DFT results

Within HSE06 ΔSCF on r²SCAN+rVV10 geometries, a C atom (in C4H12NSi; bonded to 2 H, N and C; one of 2 alike) of the adsorbed product of the step O-H* + SiH2(NEt2)2 → O-SiH2(NEt2)* + HNEt2 on α-cristobalite SiO2(101) with 4.9 Q³ silanols/nm² (at a coverage of 0.61/nm²) (remark: its lab check passed, but had no case like this; the product may have lower forms) is found to have a C 1s core ionization energy (relative to the vacuum level of the surface with no adsorbate, calibrated using one experimental peak) of 291.31 eV.